Simulation summary

When ZrCoBi(110) (F-43m) grown on SiC(110) (F-43m) is calculated with r²SCAN+rVV10, the work of interfacial separation is 3.02 J/m^2, the shortest interfacial contact distance is 2.01 Å and the interfacial dipole shift is -1.40 eV. When YAg(110) (Pm-3m) grown on La2O3(110) (Ia-3) is calculated with r²SCAN+rVV10 (remark: this method failed a lab check: work of separation), the work of interfacial separation is 1.55 J/m^2. We ran r²SCAN+rVV10 on SnSe(100) (Pnma) grown on InGaAs2(100) (P-4m2) [zincblende (110)] and found that its work of interfacial separation is 0.396 J/m^2, its shortest interfacial contact distance is 2.78 Å and its interfacial dipole shift is -0.479 eV. We ran r²SCAN+rVV10 on YPt3(100) (Pm-3m) grown on SrZrO3(010) (Pnma) (remark: this method failed a lab check: work of separation) and found that its work of interfacial separation is 2.57 J/m^2. We ran r²SCAN+rVV10 on FePt(100) (P4/mmm) grown on WC(10-10) (P-6m2) and found that its work of interfacial separation is 4.40 J/m^2, its shortest interfacial contact distance is 1.99 Å and its CPD is -0.899 eV. When CuCrO2(1-102) (R-3m) grown on CaS(100) (Fm-3m) is calculated with r²SCAN+rVV10, the work of interfacial separation is 0.672 J/m^2, the shortest interfacial contact distance is 2.27 Å and the interfacial dipole shift is 0.798 eV. We ran r²SCAN+rVV10 on P-4m2 InGaP2(100) [zincblende (110)] on P-3m1 CaCd2Sb2(0001) and found that its work of interfacial separation is 0.815 J/m^2, its shortest interfacial contact distance is 2.50 Å and its interfacial dipole shift is 0.564 eV. When HoAs(100) (Fm-3m) grown on Cu(100) (Fm-3m) is calculated with r²SCAN+rVV10, the work of interfacial separation is 1.93 J/m^2, the shortest interfacial contact distance is 2.53 Å and the CPD is -0.606 eV. When KBrO3(11-20) (R3m) grown on CaMg2As2(0001) (P-3m1) is calculated with r²SCAN+rVV10, the work of interfacial separation is 0.646 J/m^2, the shortest interfacial contact distance is 2.05 Å and the interfacial dipole shift is -0.562 eV. When the rock salt-type NbN(110)/W(110) interface is calculated with r²SCAN+rVV10, the work of separation (WoS) is 4.46 J/m^2, the min(W_sep, 2γ_metal) is 4.46 J/m^2, the angle of contact is 81.9 degrees and the equilibrium interfacial distance d_0 is 1.87 Å. We ran r²SCAN+rVV10 on Ag(111) (Fm-3m) grown on CaCl2(010) (Pnnm) (remark: this method failed a lab check: work of separation) and found that its work of interfacial separation is 0.379 J/m^2. We ran r²SCAN+rVV10 on MoO3(100) (Pnma) grown on Ba2ZrS4(110) (I4/mmm) and found that its work of interfacial separation is 0.469 J/m^2, its shortest interfacial contact distance is 2.08 Å and its interfacial dipole shift is 0.798 eV.